According to RPBE ΔSCF on r²SCAN+rVV10 geometries, a surface Ni atom (bonded to 4 Si, and to C and Al of the adsorbate; 0.3 Å above the adsorbate-free surface's top heavy atom) beside intact adsorbed AlMe2Cl on clean (010)-oriented NiSi surface (Pnma convention, b shorter than a and c) (surface coverage 0.89 nm⁻²) (remark: its lab check passed, but had no case like this; the thin slab distorts; the surface is metastable, as it has a lower form; at best metastable, as a reacted form is lower) has a XPS chemical shift of Ni 2p3/2 from the substrate component of -0.60 eV.